DFT results

We ran r2SCAN ΔSCF on r2SCAN+rVV10 geometries on a C atom (in a molecule with no bond to the surface; bonded to 3 H and C; 1.5 Å above the adsorbate-free surface's top heavy atom) of intact adsorbed (3-aminopropyl)triethoxysilane on a-SiO2 (4.1 Si-CH3/nm²) (coverage 0.69 per nm²) (remark: its lab check passed, but had no case like this; one small patch, and a learned potential made the glass) and found that its E_B(C 1s) (adsorbate-free surface E_vac = 0, calibrated to one experimental line) is 289.61 eV.
We ran r2SCAN ΔSCF on r2SCAN+rVV10 geometries on a C atom (bonded to 3 H and C; one of 2 alike) of intact adsorbed 3-hexyne on pristine Ru(0001) (coverage 0.99 per nm²) (remark: its lab check passed, but had no case like this) and found that its C 1s binding energy (referenced to the Fermi level, calibrated to one measured line) is 284.41 eV.